{"compound": "gas-phase dissociative electron attachment e⁻ + HfCp2Me → HfCpMe⁻ + Cp", "method": "B2GP-PLYP-D3(BJ)//ωB97X-D3(BJ)", "remark": "not checked against measurements; spin-contaminated", "thermochemical reaction threshold ΔE(0 K) [eV]": 4.48}
{"compound": "gas-phase dissociative ionization e⁻ + TaCl4(StBu) → TaCl3(StBu) + Cl⁺ + 2 e⁻", "method": "r2SCAN-D4//ωB97X-D3(BJ)", "remark": "not checked against measurements", "thermochemical reaction threshold ΔE(0 K) [eV]": 16.63}
{"compound": "the gas-phase dissociative ionization e⁻ + tBuOH → (CH3)2COH + CH3⁺ + 2 e⁻", "system": "parent molecule: tert-butanol", "method": "CCSD(T)//ωB97X-D3(BJ)", "thermochemical reaction threshold ΔE(0 K) [eV]": 13.46}
{"compound": "the gas-phase dissociative ionization e⁻ + MoCl2(NCMe) → MoCl2 + MeCN⁺ + 2 e⁻", "system": "NCMe: acetonitrile", "method": "B2GP-PLYP-D3(BJ)//ωB97X-D3(BJ)", "remark": "not checked against measurements", "thermochemical reaction threshold ΔE(0 K) [eV]": 13.92}
{"compound": "gas-phase ion-pair formation e⁻ + AlMe(NMe2)2 → Al(NMe2)2⁺ + CH3⁻ + e⁻", "method": "PBE0-D3(BJ)//ωB97X-D3(BJ)", "remark": "not checked against measurements", "thermochemical reaction threshold ΔE(0 K) [eV]": 9.90}
{"compound": "gas-phase dissociative ionization e⁻ + c-C4H2F6 → C4H2F5 (SMILES F[C]1CC(F)(F)C1(F)F) + F⁺ + 2 e⁻", "system": "parent molecule: 1,1,2,2,3,3-hexafluorocyclobutane", "method": "PBE0-D3(BJ)//ωB97X-D3(BJ)", "thermochemical reaction threshold ΔE(0 K) [eV]": 22.31}
{"compound": "gas-phase electron-impact dissociative ionization e + TiF4(CO) → TiF3(CO)⁺ + F + 2e", "method": "PBE0-D3(BJ)//ωB97X-D3(BJ)", "remark": "not checked against measurements", "thermochemical reaction threshold ΔE(0 K) [eV]": 13.57}
{"compound": "gas-phase electron-impact dissociative ionization e + PdF4 → PdF3⁺ + F + 2e", "method": "r2SCAN-D4//ωB97X-D3(BJ)", "remark": "not checked against measurements; a ground state's spin is unsure", "thermochemical reaction threshold ΔE(0 K) [eV]": 14.52}
{"compound": "gas-phase dissociative ionization e⁻ + GaMe(NiPr2) → GaMe⁺ + NiPr2 + 2 e⁻", "method": "ωB97M-V//ωB97X-D3(BJ)", "remark": "not checked against measurements", "thermochemical reaction threshold ΔE(0 K) [eV]": 9.23}
{"compound": "Mo(CO)3⁻ formation from gaseous Mo(C6H6)(CO)3 by electron-induced dipolar dissociation with loss of C6H6⁺", "method": "PBE0-D3(BJ)//ωB97X-D3(BJ)", "remark": "not checked against measurements", "thermochemical reaction threshold ΔE(0 K) [eV]": 10.34}
{"compound": "the gas-phase dissociative electron attachment e⁻ + ScCl2I → ScCl2⁻ + I", "method": "r2SCAN-D4//ωB97X-D3(BJ)", "remark": "not checked against measurements", "thermochemical reaction threshold ΔE(0 K) [eV]": 2.37}
{"compound": "the gas-phase ion-pair formation e⁻ + GaClI2 → GaI2⁺ + Cl⁻ + e⁻", "method": "B2GP-PLYP-D3(BJ)//ωB97X-D3(BJ)", "remark": "not checked against measurements", "thermochemical reaction threshold ΔE(0 K) [eV]": 7.75}
{"compound": "gas-phase electron-impact dissociative ionization e + Sc(NH2)3 → Sc(NH2)2⁺ + NH2 + 2e", "method": "ωB97M-V//ωB97X-D3(BJ)", "remark": "not checked against measurements", "thermochemical reaction threshold ΔE(0 K) [eV]": 10.10}
{"compound": "dissociative ionization of gaseous Sn(SiH3) by electron impact yielding Sn⁺ + SiH3 + 2 e⁻", "method": "ωB97M-V//ωB97X-D3(BJ)", "remark": "not checked against measurements", "thermochemical reaction threshold ΔE(0 K) [eV]": 9.22}
{"compound": "gas-phase electron-impact dissociative ionization e + AlHFCl → AlHCl⁺ + F + 2e", "method": "CCSD(T)//ωB97X-D3(BJ)", "remark": "not checked against measurements", "thermochemical reaction threshold ΔE(0 K) [eV]": 14.20}
{"compound": "gas-phase dissociative electron attachment e⁻ + Hmmp → CH3OCH2C(CH3)OH + CH3⁻", "system": "parent molecule: 1-methoxy-2-methyl-2-propanol", "method": "CCSD(T)//ωB97X-D3(BJ)", "remark": "not checked against measurements", "thermochemical reaction threshold ΔE(0 K) [eV]": 3.61}
{"compound": "gas-phase ion-pair formation e⁻ + AlCl3(PMe3) → AlCl2(PMe3)⁺ + Cl⁻ + e⁻", "method": "r2SCAN-D4//ωB97X-D3(BJ)", "remark": "not checked against measurements", "thermochemical reaction threshold ΔE(0 K) [eV]": 7.34}
{"compound": "dissociative electron attachment to gas-phase SbO2Cl yielding Cl⁻ and SbO2", "method": "r2SCAN-D4//ωB97X-D3(BJ)", "remark": "not checked against measurements", "thermochemical reaction threshold ΔE(0 K) [eV]": -1.02}
{"compound": "dissociative ionization of gaseous TaOBr into TaO + Br⁺ + 2 e⁻ by electron impact", "method": "r2SCAN-D4//ωB97X-D3(BJ)", "remark": "not checked against measurements; a ground state's spin is unsure", "thermochemical reaction threshold ΔE(0 K) [eV]": 15.85}
{"compound": "gas-phase dissociative ionization e⁻ + BMeEt → BEt + CH3⁺ + 2 e⁻", "method": "B2GP-PLYP-D3(BJ)//ωB97X-D3(BJ)", "remark": "not checked against measurements", "thermochemical reaction threshold ΔE(0 K) [eV]": 13.06}
{"compound": "gas-phase ion-pair formation e⁻ + MgCp2 → MgCp⁺ + Cp⁻ + e⁻", "method": "PBE0-D3(BJ)//ωB97X-D3(BJ)", "remark": "not checked against measurements", "thermochemical reaction threshold ΔE(0 K) [eV]": 8.22}
{"compound": "gas-phase ion-pair formation e⁻ + CrO2Me2 → CrO2Me⁻ + CH3⁺ + e⁻", "method": "r2SCAN-D4//ωB97X-D3(BJ)", "remark": "not checked against measurements", "thermochemical reaction threshold ΔE(0 K) [eV]": 10.11}
{"compound": "gas-phase dissociative ionization e⁻ + ZrCl(OMe)2 → ZrCl(OMe) + OCH3⁺ (rearranged) + 2 e⁻", "method": "ωB97M-V//ωB97X-D3(BJ)", "remark": "not checked against measurements; a ground state's spin is unsure", "thermochemical reaction threshold ΔE(0 K) [eV]": 12.38}
{"compound": "gas-phase dissociative ionization e⁻ + MgEt2 → MgEt⁺ + C2H5 + 2 e⁻", "method": "ωB97M-V//ωB97X-D3(BJ)", "remark": "not checked against measurements", "thermochemical reaction threshold ΔE(0 K) [eV]": 8.77}
{"compound": "dissociative electron attachment to gas-phase CrOCl2 yielding Cl⁻ and CrOCl", "method": "ωB97M-V//ωB97X-D3(BJ)", "remark": "not checked against measurements", "thermochemical reaction threshold ΔE(0 K) [eV]": -0.04}
{"compound": "gas-phase dissociative electron attachment e⁻ + Zr(vinyl)(OMe)3 → Zr(OMe)3⁻ + C2H3", "method": "ωB97M-V//ωB97X-D3(BJ)", "remark": "not checked against measurements", "thermochemical reaction threshold ΔE(0 K) [eV]": 3.19}
{"compound": "gas-phase dissociative ionization e⁻ + TiMeF → TiMe⁺ + F + 2 e⁻", "method": "r2SCAN-D4//ωB97X-D3(BJ)", "remark": "not checked against measurements", "thermochemical reaction threshold ΔE(0 K) [eV]": 12.99}
{"compound": "gas-phase dissociative ionization e⁻ + InH3(NHMe2) → InH2(NHMe2) + H⁺ + 2 e⁻", "method": "r2SCAN-D4//ωB97X-D3(BJ)", "remark": "not checked against measurements", "thermochemical reaction threshold ΔE(0 K) [eV]": 16.67}
{"compound": "gas-phase ion-pair formation e⁻ + AlH(SMe) → AlH⁺ + SMe⁻ + e⁻", "method": "CCSD(T)//ωB97X-D3(BJ)", "remark": "not checked against measurements", "thermochemical reaction threshold ΔE(0 K) [eV]": 8.84}
{"compound": "gas-phase dissociative electron attachment e⁻ + AlMe2(NMe2) → AlMe(NMe2) + CH3⁻", "method": "r2SCAN-D4//ωB97X-D3(BJ)", "remark": "not checked against measurements", "thermochemical reaction threshold ΔE(0 K) [eV]": 3.41}
{"compound": "the gas-phase dissociative ionization e⁻ + SeMe(SiH3) → SeMe⁺ + SiH3 + 2 e⁻", "method": "r2SCAN-D4//ωB97X-D3(BJ)", "remark": "not checked against measurements", "thermochemical reaction threshold ΔE(0 K) [eV]": 11.80}
{"compound": "gas-phase dissociative ionization e⁻ + Ru(CO)4(thf) → Ru(CO)3(thf) + CO⁺ + 2 e⁻", "system": "thf: tetrahydrofuran", "method": "ωB97M-V//ωB97X-D3(BJ)", "remark": "not checked against measurements", "thermochemical reaction threshold ΔE(0 K) [eV]": 15.27}